- ordered Si1.5Sn0.5C in P3m1, at 4 gigapascals: r2SCAN-L calculated band gap 0.00 eV